{"formula": "Pb2CdSe3", "sg": "P-3m1, no. 164", "case": "(10-10) surface plane, 7.3 Å thick layer", "xc": "vdW-DF-C09", "computed smallest direct gap [eV]": 0.990}
{"formula": "TiTa2Ru5Al2", "sg": "P4/mmm, no. 123", "case": "(101) surface plane, 12.1 Å thick layer", "xc": "rev-vdW-DF2", "density of states within about 0.2 eV of the Fermi level [states/eV per atom]": 0.552}
{"formula": "pentatantalum trisilicide (Ta5Si3)", "sg": "Fmmm, no. 69", "case": "Cu on the Si site (10-fold site), 1-in-12 replacement", "xc": "MACE-MPA-0 (machine-learned potential)", "substitution energy [eV]": 1.62}
{"formula": "CaRuCoSi2", "sg": "I-4m2, no. 119", "case": "Ni on the Co site, 1-in-5 replacement", "xc": "DFT-PBEsol", "density of states within about 0.4 eV of the Fermi level [states/eV per atom]": 0.489}